r2SCAN+rVV10 gives a C atom (bonded to 4 Cl) of intact adsorbed CCl4 on pristine Cu(111) (coverage 1.14 per nm²) (remark: at best metastable, as a reacted form is lower) a shortest C–Cl bond length of 1.76 Å, a longest C–Cl bond of 1.80 Å and a height h above the top non-H atom of the adsorbate-free slab of 3.3 Å.